First-principles data

[DFT (r2SCAN)] Hf3SiC2 in No. 194: mean atomic volume = 15 Å^3/atom